| Crystal | Case | Method | Remark | Result |
|---|---|---|---|---|
| amorphous SiO2 with 4.1 OH per 100 Å² of surface | (ethylcyclopentadienyl)(pyrrolyl)ruthenium adsorbed on a full inhibitor layer of bis(dimethylamino)dimethylsilane (bound by SiMe2(NMe2)2 + H* → SiC4H12N* + C2H7N; 2.1 per nm²), less one molecule per cell,, lateral cell area: 1.45 nm² | transition-state theory on HSE06-D3(BJ)//r2SCAN+rVV10 | not checked against measurements; one patch of a glass that a learned potential made; the reference layer relaxed to a lower form; the slab has a lower form; with estimated vibrations | Arrhenius activation energy of molecular desorption (250 °C) 1.10 eV; log10 of the rate constant of molecular desorption in s⁻¹ (150 °C) 4.9; log10 of the rate constant of molecular desorption in s⁻¹ (250 °C) 7.4; log10 of the rate constant of molecular desorption in s⁻¹ (350 °C) 9.1 |
| F-terminated amorphous HfO2 (6.7 F nm⁻²) | butanethiol adsorbed, lateral cell area: 1.19 nm² | transition-state theory on rev-vdW-DF2//r2SCAN+rVV10 | not checked against measurements; includes a rearrangement of the surface; one patch of a glass that a learned potential made; the slab has a lower form | Arrhenius activation energy of molecular desorption (250 °C) 1.05 eV; log10 of the rate constant of molecular desorption in s⁻¹ (150 °C) 5.4; log10 of the rate constant of molecular desorption in s⁻¹ (250 °C) 7.9; log10 of the rate constant of molecular desorption in s⁻¹ (350 °C) 9.5; log10 of the rate constant of molecular desorption in s⁻¹ (450 °C) 10.6 |
| bare Cu(111) | benzaldehyde adsorbed, 0.88 nm² cell | transition-state theory on r2SCAN+rVV10 | - | Arrhenius activation energy of molecular desorption (250 °C) 1.08 eV; log10 of the prefactor of molecular desorption in s⁻¹ (250 °C) 17.9; log10 of the rate constant of molecular desorption in s⁻¹ (150 °C) 5.0; log10 of the rate constant of molecular desorption in s⁻¹ (250 °C) 7.5; log10 of the rate constant of molecular desorption in s⁻¹ (350 °C) 9.2; log10 of the rate constant of molecular desorption in s⁻¹ (450 °C) 10.3 |
| amorphous Al2O3 with 7.2 OH per 100 Å² of surface | trimethylaluminium adsorbed on a full inhibitor layer of aniline (bound by aniline + OH* → C6H6N* + H2O; 4.5 per nm²), less one molecule per cell,, lateral cell area: 1.11 nm² | transition-state theory on HSE06-D3(BJ)//r2SCAN+rVV10 | not checked against measurements; one patch of a glass that a learned potential made; the slab has a lower form; with estimated vibrations | Arrhenius activation energy of molecular desorption (250 °C) 0.87 eV; log10 of the rate constant of molecular desorption in s⁻¹ (150 °C) 5.4; log10 of the rate constant of molecular desorption in s⁻¹ (250 °C) 7.5; log10 of the rate constant of molecular desorption in s⁻¹ (350 °C) 8.8 |
| bare Ru(0001) | MoO2Cl2 adsorbed on a full inhibitor layer of trimethoxy(propyl)silane (bound by Si(nPr)(OMe)3 → SiC6H15O3* + ½ H2; 1.9 per nm²), less one molecule per cell,, 1.57 nm² cell | transition-state theory on r2SCAN+rVV10 | not checked against measurements; with estimated vibrations | Arrhenius activation energy of molecular desorption (400 °C) 3.29 eV; log10 of the prefactor of molecular desorption in s⁻¹ (400 °C) 17.4; log10 of the rate constant of molecular desorption in s⁻¹ (250 °C) -14.3; log10 of the rate constant of molecular desorption in s⁻¹ (400 °C) -7.2; log10 of the rate constant of molecular desorption in s⁻¹ (550 °C) -2.7 |
| amorphous Si3N4 with 4.3 NH2 and 4.3 NH per nm² | bis(cyclopentadienyl)ruthenium adsorbed on a full inhibitor layer of acetylacetone (enol) (bound by Hacac + NH2* → C5H7O2* + NH3; 3.4 per nm²), 1.16 nm² cell | transition-state theory on rev-vdW-DF2//r2SCAN+rVV10 | not checked against measurements; one patch of a glass that a learned potential made; the slab has a lower form; with estimated vibrations | Arrhenius activation energy of molecular desorption (250 °C) 0.44 eV; log10 of the rate constant of molecular desorption in s⁻¹ (150 °C) 11.1; log10 of the rate constant of molecular desorption in s⁻¹ (250 °C) 12.1; log10 of the rate constant of molecular desorption in s⁻¹ (350 °C) 12.7 |
| clean W(110) surface | methoxytrimethylsilane adsorbed, lateral cell area: 1.13 nm² | transition-state theory on rev-vdW-DF2//r2SCAN+rVV10 | this method missed its lab check on desorption | Arrhenius activation energy of molecular desorption (250 °C) 0.76 eV; log10 of the rate constant of molecular desorption in s⁻¹ (150 °C) 9.1; log10 of the rate constant of molecular desorption in s⁻¹ (250 °C) 10.9; log10 of the rate constant of molecular desorption in s⁻¹ (350 °C) 12.0; log10 of the rate constant of molecular desorption in s⁻¹ (450 °C) 12.8 |
| TiN(111), with a full layer of O in the places of the next N, and H on one O in three | tricarbonyl(trimethylenemethane)ruthenium adsorbed, 0.93 nm² cell | transition-state theory on r2SCAN+rVV10 | not checked against measurements | Arrhenius activation energy of molecular desorption (250 °C) 0.62 eV; log10 of the prefactor of molecular desorption in s⁻¹ (250 °C) 17.2; log10 of the rate constant of molecular desorption in s⁻¹ (150 °C) 9.8; log10 of the rate constant of molecular desorption in s⁻¹ (250 °C) 11.2; log10 of the rate constant of molecular desorption in s⁻¹ (350 °C) 12.2; log10 of the rate constant of molecular desorption in s⁻¹ (450 °C) 12.8 |